Simulation summary

According to r²SCAN+rVV10, Si5C (I-4m2) has a mean density of states in a window of roughly ±0.2 eV centred on EF of 0.035 states/eV per atom.
At the optB88-vdW level, Pt2HgTe3 (P-3m1) shows a mean density of states in a window of roughly ±0.4 eV centred on EF of 0.270 states/eV per atom.